Q: What does r2SCAN give for the (10-14) surface of Ta8Nb4N11 in R-3m?
A: The specific surface energy is 2.87 J/m2.

Q: What does r2SCAN give for the (1-10) surface of Sr12PbBi5PtSc5O36 in P1 (remark: may be polar)?
A: The specific surface energy is 1.27 J/m2.

Q: What does r2SCAN+rVV10 give for the (111) surface of Cs6TlPb5Br18 in P-1 (remark: may be polar)?
A: The specific surface energy is 0.27 J/m2.

Task: estimate the r2SCAN+rVV10 result for TlAsS₃ (010) in Immm.
Answer: specific surface energy 0.23 J/m2

Task: estimate the PBEsol result for Ta₃WNi₂N (331) in Fd3̄m (no spin).
Answer: specific surface energy 3.30 J/m2

Task: estimate the r2SCAN result for Li₄BaCa₂Si₂N₆ (111) in C2/m (remark: perhaps lowered by a distortion).
Answer: specific surface energy 0.66 J/m2

Q: What does r2SCAN give for the (100) surface of AcCoSi in P213 (no spin)?
A: The specific surface energy is 1.36 J/m2.

Q: What does r2SCAN give for ScW₂Mo (101̄0) in P3m1?
A: The specific surface energy is 2.54 J/m2.

Task: estimate the r2SCAN result for the (10-10) surface of Hf3Mo2Si3 in P63/mcm.
Answer: specific surface energy 2.35 J/m2

Q: What does r2SCAN+rVV10 give for ordered Hg₀.₇₅Cd₀.₂₅Se (010) in Pmn2₁?
A: The specific surface energy is 0.27 J/m2.

Q: What does r2SCAN+rVV10 give for SnTe₃ (103) in P4/mmm?
A: The specific surface energy is 0.33 J/m2.

Q: What does r2SCAN give for the (011) surface of MnFe2B in Pnma?
A: The specific surface energy is 2.54 J/m2.

Task: estimate the r2SCAN result for the (116) surface of Mg3Pt17Ga4 in I4/mmm.
Answer: specific surface energy 1.67 J/m2

Task: estimate the r2SCAN result for the (031) surface of Zn25Be2S26 in Imm2.
Answer: specific surface energy 0.67 J/m2

Task: estimate the r2SCAN+rVV10 result for the (010) surface of RbSiF5 in P212121 (remark: perhaps lowered by a distortion).
Answer: specific surface energy 0.26 J/m2

Q: What does r2SCAN+rVV10 give for K₆Bi₂O (011̄1) in R3̄?
A: The specific surface energy is 0.34 J/m2.